Simulation summary

Compound; Symmetry; Case; Method; DOS within ~0.4 eV of E_F [states/eV per atom]
ordered SnS₁.₅Te₀.₅; P3m1; Se on the S site (SeS) (site 3 of 6), 1 of 18 replaced; rVV10; 0.320
Ca₂Cu₃Ga; P6₃/mmc; -; HISS; 0.319